Compound	Space group	Functional	Result
Ca2V3O8	#12	HSE06	highest vibration at Γ, without the longitudinal shift, in HSE06 743 cm⁻¹; strength of the strongest infrared line in HSE06 2569 km/mol per formula unit; strength per volume of all the infrared lines in HSE06 96.36 km/mol per Å³; share of the strongest infrared line in the strength of all, in HSE06 17 %
HfGeS3	Pnma	r2SCAN	electron-phonon coupling λ with 0.05 electrons per atom in r2SCAN 0.46; logarithmic mean energy of the phonons that couple with 0.05 electrons per atom in r2SCAN 12.3 meV; superconducting temperature by anisotropic theory with 0.05 electrons per atom in r2SCAN 2.0 K; superconducting temperature with 0.05 electrons per atom in r2SCAN 1.0 K